First-principles data

## MgO [Fm-3m, no. 225], Pd_Mg, charge state 0, 2 unpaired spins
r²SCAN + T-matrix and Boltzmann transport results
remark: this method missed its lab check; leaves out scattering by the defect's spin or reorientation
concentration of defects at which the phonon thermal conductivity at 300 K falls by 10%: 2.7e+19 cm^-3
concentration of defects at which the phonon thermal conductivity at 300 K falls by 50%: 4.7e+20 cm^-3